First-principles data

formula; system; method; remark; result
α-quartz SiO2(0001) with 9.7 geminal silanols per nm²; reaction O-H* + AlMe3 → O-AlMe2* + CH4 (first ligand exchange), 1.44 nm² cell; transition-state theory on ωB97M-V//r2SCAN+rVV10; r2SCAN+rVV10 missed its lab check on barriers; "log10(rate/s⁻¹) per free site from the gas at 1 Torr, 100 °C 1.9; log10(rate/s⁻¹) per free site from the gas at 1 Torr, 200 °C 1.2; log10(rate/s⁻¹) per free site from the gas at 1 Torr, 300 °C 0.8; log10(rate/s⁻¹) per free site from the gas at 1 Torr, 400 °C 0.6; log10(k/s⁻¹) from the adsorbed state at 100 °C 2.9; log10(k/s⁻¹) from the adsorbed state at 200 °C 4.9"
Br-terminated Ge(111) with one Br per top-layer Ge atom; etch step (*Ge)3GeBr + H2O(g) → (*Ge)3Ge(OH) + HBr(g) (H2O replacing Br), 1.25 nm² supercell; transition-state theory on RPBE//r2SCAN+rVV10; r2SCAN+rVV10 missed its lab check on barriers; "log10(rate/s⁻¹) per free site, from the gas at 1 Torr and 25 °C -29.3; log10(rate/s⁻¹) per free site, from the gas at 1 Torr and 250 °C -16.2; log10(rate/s⁻¹) per free site, from the gas at 1 Torr and 600 °C -9.2"